DFT results

Pca2_1 Hf0.5Zr0.5O2 (101) slab in vacuum (8 cation layers), c-axis polarization, alternating hafnium and zirconium planes, H2O uptake of 3 per 37 Å² per side; one-shot HSE06 on r2SCAN+rVV10 orbitals and geometries (remark: not checked against measurements; includes the effect of the field from its faces' net charge; it may have no barrier to the lower form; only metastable); slab energy in excess of the bulk crystal and free H2O at 0 K, divided by the total area of both surfaces 0.137 J m-2; energy measured from the monoclinic (P21/c) bulk and a reservoir of free H2O at 0 K 105.5 meV per cation
Rh–ring bond cleavage in adsorbed Rh(cyclo[C(CH2)CHCHCHCH]) on Rh(111), giving Rh* and cyclo[C(CH2)CHCHCHCH]*; harmonic transition-state theory on r2SCAN+rVV10//rev-vdW-DF2 (remark: the same calculation in rev-vdW-DF2 missed its lab check on barriers; the saddle has no imaginary mode on a rigid slab; the slab's lower magnetic state isn't used); log10 of the forward rate coefficient in s⁻¹ at 200 °C 8.6; log10 of the forward rate coefficient in s⁻¹ at 300 °C 9.3; log10 of the forward rate coefficient in s⁻¹ at 400 °C 9.9; common logarithm of the rate constant of the back reaction in s⁻¹ per site, at 300 °C and unit coverages 9.5
amorphous InGaZnO4 of low density (5.53 g/cm³), O atom (bonded to 1 In and 2 Ga; 3.21 Å from the defect) at interstitial H (charge -1; as H on metal; nearest metals In at 1.7 Å, Ga at 2.9 Å, In at 2.9 Å, Ga at 3.4 Å and Ga at 3.5 Å); DFT-r2SCAN (remark: not checked against measurements; a learned potential made the glass; usually not the lowest form at this charge; includes a lasting rearrangement of the glass; without the cell's charged background, about 0.2 eV higher per unit of positive charge; with the core hole its sign may differ); initial-state oxygen 1s core-electron binding energy minus its mean value in the film without defects 0.10 eV; ΔEB(O 1s, initial state) with respect to the same site in the defect-free cell 0.03 eV
pristine TiN(100), reaction RuCp2 → C10H9Ru* + H* (by C-H scission, on the surface's metal atoms; RuCp2 = bis(cyclopentadienyl)ruthenium) at a full inhibitor layer of pyridine (bound by pyridine → C5H4N* + ½ H2; 4.5 per nm²), A = 1.78 nm², P = 10 Pa; transition-state theory on rev-vdW-DF2//r2SCAN+rVV10 (remark: not checked against measurements; from a constrained structure, not a true saddle; other bonds change too; the final products' energy is unknown; with estimated vibrations); base-10 logarithm of the per-site net rate in s⁻¹ at 150 °C, assuming no competing reactions -49.2; base-10 logarithm of the per-site net rate in s⁻¹ at 250 °C, assuming no competing reactions -39.7; base-10 logarithm of the per-site net rate in s⁻¹ at 350 °C, assuming no competing reactions -33.3
*CH3CH(CH3)CH2C(CH3)CH3 → *CH3CH(CH3)CHC(CH3)CH3 + *H over Ru(0001); rev-vdW-DF2 (remark: this method missed its lab check); barrier height from the adsorbed reactant to the transition state 0.29 eV
SiO2(101) (α-cristobalite, 4.9 Si–CH3 nm⁻²), C atom (in C5H8O2; bonded to H and 2 C) of reacted acetylacetone (enol) (turned into C6H11O2 (with CH3 from the slab, on Si)), surface coverage 0.61 nm⁻²; HSE06 ΔSCF on r2SCAN+rVV10 geometries (remark: not checked against measurements; other products may be lower); C 1s BE shift (ref. C bound to H and 2 C in Hacac vapor) -1.39 eV
a regular In-O bond near the interface of amorphous Al2O3 on amorphous InGaZnO4, 3.3 Å into the amorphous InGaZnO4 from interface 2, total charge 0, reaction: In-O + H2O → In-OH + H-O; r2SCAN+rVV10 (remark: one path at one site in one model; may include a change elsewhere in the stack; not checked against measurements); barrier for the forward reaction 0.57 eV
gas-phase ion-pair formation e⁻ + AlPhCl2 → AlCl2⁻ + Ph⁺ + e⁻; r2SCAN-D4//ωB97X-D3(BJ) (remark: not checked against measurements); thermochemical threshold at 0 K 9.87 eV
(2 1 1) Al3Ta surface [#139], outer planes as cut: Al/Ta/Al/Al at depths of 0.0/0.4/0.8/1.3 Å, axes: 3.8 × 3.8 × 8.6 Å; RPBE//rev-vdW-DF2 (remark: not checked against measurements); E_surf (at mid-range chemical potentials) 1.99 J m-2
gaseous Pd(OAc), name: (acetato)palladium; ωB97M-V//ωB97X-D3(BJ) (remark: spin-contaminated; lacks the spin-orbit correction); Pd 4d contribution to the hole orbital after ionisation without geometry relaxation 59 %; O 2p contribution to the hole orbital after ionisation without geometry relaxation 37 %; r.m.s. radius of the orbital that loses an electron on vertical ionisation 1.5 Å
CoF* + * → Co* + F* on Co(0001), with * a surface site; harmonic transition-state theory on optB88-vdW//rev-vdW-DF2 (remark: the same calculation in rev-vdW-DF2 missed its lab check on barriers); log10 of the forward rate coefficient in s⁻¹ at 200 °C 5.5; log10 of the forward rate coefficient in s⁻¹ at 300 °C 6.6; log10 of the forward rate coefficient in s⁻¹ at 400 °C 7.5; common logarithm of the rate constant of the back reaction in s⁻¹ per site, at 300 °C and unit coverages 10.1
gas-phase dissociation CH2=CMeCOOMe → CH3C(CH2)CO2 + CH3, parent molecule: methyl methacrylate; r2SCAN-D4//ωB97X-D3(BJ) (remark: not checked against measurements); bond strength (BDE, 0 K) 3.18 eV
atom of hydrogen bound to the Si-terminated (112) face of tetragonal MoSi2 already covered with 4.8 extra silicon atoms per square nanometer, lateral cell area: 1.24 nm²; optB88-vdW//rev-vdW-DF2 (remark: the same calculation in rev-vdW-DF2 missed its lab check on clean surfaces); H2(g)-referenced formation energy -0.51 eV; coverage-induced change in adsorption energy from the clean surface (positive if weaker) 0.02 eV
monoclinic (P21/c) ZrO2 with Y on 12.5% of the cation sites and compensating vacancies on 3.12% of the O sites, with the dopants clustered on neighbouring sites, stress-free, Zr28Y4O62 cell; DFT-PBEsol; pseudocubic short-axis length 5.182 Å; intermediate pseudocubic lattice constant 5.218 Å; pseudocubic long-axis length 5.333 Å
breaking of the Si-N bond by OH⁻(aq) in SiN_x modeled as the cluster Si(NH2)2F-NHSiH3, 2 additional explicit water molecules, 1 M etchant, associative mechanism; ωB97M-V/SMD//B3LYP-D4 (remark: this method missed its lab check); Gibbs free energy of the product complex relative to the separated reactants at 25 °C -33.8 kJ mol⁻¹
CH3 adsorbed on Al/Rh-terminated RhAl(110) precovered with 7.9 CH3 per nm², lateral cell area: 1.01 nm²; rev-vdW-DF2; q_Bader(ads) -0.35 e; ΔΦ_ads -0.35 eV; highest harmonic wavenumber of the adsorbate 3049 cm⁻¹
TiO2 in the anatase structure, (001)-oriented film under -1% biaxial strain, space group I41/amd, axes of the ideal anatase cell with a ≤ b; DFT-PBEsol (remark: not checked against measurements); a-axis length 3.732 Å; unit cell parameter b 3.732 Å; cell parameter along the c axis 9.706 Å; V_cell/Z 33.80 Å^3
Hf0.5Zr0.5O2:Yb (Pca2₁, 12.5% cation-site substitution, 3.12% of O sites vacant for charge balance), fully relaxed Hf14Zr14Yb4O62 supercell, one special quasi-random structure; DFT-r2SCAN (remark: not checked against measurements); B_VRH 205 GPa; shear modulus (Voigt–Reuss–Hill average) 90 GPa
amorphous In-Ga mixed oxide with a molar In-to-Ga ratio of 3:1, O atom (bonded to 2 In and 1 Ga; 2.89 Å from the defect) (the higher in coupling of 2 such) at an O vacancy holding one H (charge -1; as H on metal; the missing O was bonded to 1 In and 2 Ga; nearest metals Ga at 1.8 Å, In at 2.0 Å, Ga at 2.7 Å, Ga at 3.0 Å and Ga at 3.5 Å); DFT-r2SCAN (remark: such values missed their lab check; a learned potential made the glass; it may ionize in a larger cell; metals trap two of the electrons, and in HSE06 such forms are almost never as stable as charge +1; the sign means little, as η is near 1); nuclear quadrupole coupling constant C_Q of ¹⁷O -4.62 MHz; ηQ 0.95
Sn-doped Si3Ge (P-4m2, 6.25% of Ge sites substituted, 7.5×10²⁰ cm⁻³), long-range-ordered alloy, regularly spaced neutral dopants, constrained to the pristine r2SCAN cell, no SO coupling; HSE06 on r2SCAN geometries (remark: not checked against measurements); valence-band shift ΔEv relative to the undoped crystal, aligned at the host cores 0.025 eV; spectral weight PKm(k) of the valence band edge state 99 %; tin character of the valence band edge 3.4 %; host-core-aligned shift of the conduction band minimum (CBM) with doping -0.007 eV; CBM spectral weight 99 %; Sn share of the CB edge 3.5 %
wurtzite GaN alloyed with Mg at 2.08% of the metal sites and O at 2.08% of the non-metal sites, zero external stress, single Ga47MgN47O SQS cell, concerted ferroelectric switching via layered hexagonal geometry; r2SCAN+rVV10; spontaneous polarization Ps (half the switched charge along c) 132.5 μC/cm²; average relative displacement of anions and cations on polarization reversal 1.273 Å; path-averaged dynamical charge of the anion -2.95 e
H* on Mo(110) with 11.4 pre-adsorbed O* per nm², lateral cell area: 1.75 nm²; RPBE//rev-vdW-DF2 (remark: the same calculation in rev-vdW-DF2 missed its lab check on clean surfaces; the layer has a lower arrangement that the search missed; the clean surface's cell may differ in width); coverage-induced change in adsorption energy from the clean surface (positive if weaker) 0.33 eV
B1 MgO, Cd_Mg defect, defect charge q = 0, n_def = 1 × 10^20 cm^-3, T = 300 K, RTA solution; PBEsol (partly with r2SCAN force constants) + T-matrix and Boltzmann transport (remark: the same calculation in r2SCAN missed its lab check); frequency below which phonons carry 50% of the heat 6.8 THz; phonon mean free path ℓ at which the normalised accumulated κ is 50% 22 nm
gaseous GaC9H19O2, the monomer of Ga2(C5H9O2)2(Et)4 (C5H9O2 has SMILES [O-]CC1CCCO1), from the crystal with space group P21/c, 4 formula units per primitive cell, hypothetical packing copied from the Al analogue; rev-vdW-DF2; dipole moment magnitude 4.43 D